DFT results

Q: What does HSE06 on r²SCAN geometries give for a Ga atom (bonded to 4 O at 1.80 to 1.90 Å) (the higher in coupling of 2 such) in amorphous mixed oxide of indium, gallium and zinc in the atomic proportions 1:4:1 (defect-free, quenched sample 8) (remark: such values missed their lab check; a learned potential made the glass)?
A: The ⁷¹Ga C_Q is 26.3 MHz.

Task: estimate the HSE06 on r²SCAN geometries result for a Ga atom (bonded to 4 O; to 5 O without the defect; 3.11 Å from the defect) at an O vacancy holding two H (charge +2; as one H on metal and a hydroxyl; the missing O was bonded to 3 In and 1 Zn; nearest metals In at 2.2 Å, In at 2.4 Å, Zn at 2.5 Å, In at 3.1 Å and In at 3.2 Å) in amorphous mixed oxide of indium, gallium and zinc in the atomic proportions 1:3:6 (remark: such values missed their lab check; a learned potential made the glass).
Answer: ⁷¹Ga C_Q -20.3 MHz

Task: estimate the r2SCAN result for a Ga atom (bonded to 4 O; 3.32 Å from the defect) at an O vacancy with one H 2.5 Å away (charge -1; as H on metal; the missing O was bonded to 1 Ga and 2 Zn; the metals nearest to the vacant site are Ga at 1.6 Å, Zn at 1.7 Å, Zn at 2.2 Å, Ga at 2.9 Å and Ga at 3.3 Å) in gallium zinc oxide (amorphous, 1 Ga per 1 Zn) (remark: such values missed their lab check; a learned potential made the glass; metals trap two of the electrons).
Answer: ⁷¹Ga C_Q -13.2 MHz and EFG tensor asymmetry 0.73

Task: estimate the LAK on r²SCAN geometries result for a Ga atom (bonded to 4 O; 3.97 Å from the defect) at an O vacancy (charge +2; the missing O was bonded to 2 Ga and 1 Zn; nearest metals Zn at 2.1 Å, Ga at 2.4 Å, Ga at 2.6 Å, Ga at 2.9 Å and Ga at 3.2 Å) in amorphous Ga-Zn oxide (Ga:Zn = 5:1) (remark: such values missed their lab check; a learned potential made the glass).
Answer: ⁷¹Ga C_Q -21.4 MHz

Task: estimate the r2SCAN result for a Ga atom (bonded to 4 O; to 5 O without the defect; 2.61 Å from the defect) at interstitial H (charge -1; as a hydroxyl; nearest metals Ga at 2.4 Å, Ga at 2.5 Å, Ga at 2.6 Å, Ga at 2.6 Å and In at 2.8 Å) in indium gallium oxide (amorphous, 1 In per 2 Ga) (remark: such values missed their lab check; a learned potential made the glass; metals trap two of the electrons, and in HSE06 such forms are almost never as stable as charge +1; includes a lasting rearrangement of the glass).
Answer: ⁷¹Ga C_Q -13.5 MHz and EFG tensor asymmetry 0.47

Task: estimate the LAK on r²SCAN geometries result for a Ga atom (bonded to 4 O; 3.97 Å from the defect) at interstitial H (charge -1; as a hydroxyl; nearest metals Ga at 2.4 Å, Zn at 2.5 Å, Zn at 3.1 Å, Ga at 3.1 Å and Zn at 3.2 Å) in gallium zinc oxide (amorphous, 2 Ga per 1 Zn) (remark: such values missed their lab check; a learned potential made the glass; it may ionize in a larger cell; metals trap two of the electrons).
Answer: ⁷¹Ga C_Q 20.7 MHz

Q: What does HSE06 on r²SCAN geometries give for a Ga atom (with a share of the trapped electrons; neighbours O at 1.90, 1.90 and 1.91 Å; nearest metal In at 2.76 Å; 1.7 Å from the defect) at an O vacancy holding one H (charge -1; as H on metal; the missing O was bonded to 1 In and 2 Ga; nearest metals Ga at 1.7 Å, Ga at 1.9 Å, In at 1.9 Å, In at 3.2 Å and In at 3.3 Å) in indium gallium oxide (amorphous, 2 In per 1 Ga) (remark: such values missed their lab check; a learned potential made the glass; it may ionize in a larger cell; metals trap two of the electrons, and in HSE06 such forms are almost never as stable as charge +1)?
A: The ⁷¹Ga C_Q is 16.6 MHz and the EFG tensor asymmetry is 0.74.

Task: estimate the HSE06 on r²SCAN geometries result for a Ga atom (bonded to 5 O; 2.24 Å from the defect) at interstitial H (charge +1; as a hydroxyl; nearest metals Ga at 2.2 Å, In at 2.6 Å, In at 2.6 Å, In at 2.7 Å and In at 2.7 Å) in amorphous In-Ga oxide (In:Ga = 3:1) (remark: such values missed their lab check; a learned potential made the glass).
Answer: ⁷¹Ga C_Q 16.4 MHz

Q: What does LAK on r²SCAN geometries give for a Ga atom (bonded to 4 O; to 5 O without the defect; 1.95 Å from the defect) at an O vacancy (charge 0; the missing O was bonded to 4 Ga; nearest metals Ga at 1.5 Å, Ga at 2.0 Å, Ga at 2.3 Å, Ga at 2.4 Å and Ga at 3.3 Å) in indium gallium oxide (amorphous, 1 In per 5 Ga) (remark: such values missed their lab check; a learned potential made the glass)?
A: The ⁷¹Ga C_Q is 13.8 MHz.

Q: What does HSE06 on r²SCAN geometries give for a Ga atom (with a share of the trapped electrons; neighbours O at 1.87, 1.87 and 2.04 Å; nearest metal Zn at 2.40 Å; 1.45 Å from the defect) at an O vacancy with one H 2.7 Å away (charge -1; as H on metal; the missing O was bonded to 1 Ga and 2 Zn; the metals nearest to the vacant site are Ga at 1.4 Å, Zn at 1.8 Å, Ga at 2.9 Å, Zn at 3.4 Å and Ga at 3.7 Å) in InGaZnO4 (amorphous, low density, 5.53 g/cm³) (remark: such values missed their lab check; a learned potential made the glass; metals trap two of the electrons, and in HSE06 such forms are almost never as stable as charge +1)?
A: The ⁷¹Ga C_Q is -31.1 MHz and the EFG tensor asymmetry is 0.79.

Q: What does LAK on r²SCAN geometries give for a Ga atom (bonded to 4 O; 3.34 Å from the defect) at an O vacancy (charge 0; the missing O was bonded to 2 In and 2 Zn; nearest metals Zn at 1.6 Å, Zn at 1.7 Å, In at 2.0 Å, In at 2.3 Å and Ga at 3.3 Å) in amorphous mixed oxide of indium, gallium and zinc in the atomic proportions 5:1:3 (remark: such values missed their lab check; a learned potential made the glass; the structure isn't a minimum in HSE06)?
A: The ⁷¹Ga C_Q is -9.0 MHz.

Q: What does LAK on r²SCAN geometries give for a Ga atom (bonded to 4 O; 3.49 Å from the defect) at interstitial H (charge +1; as a hydroxyl; nearest metals Ga at 2.4 Å, Ga at 2.4 Å, Ga at 2.6 Å, Ga at 2.7 Å and Ga at 3.4 Å) in amorphous Ga2O3 (remark: such values missed their lab check; a learned potential made the glass)?
A: The ⁷¹Ga C_Q is 26.4 MHz.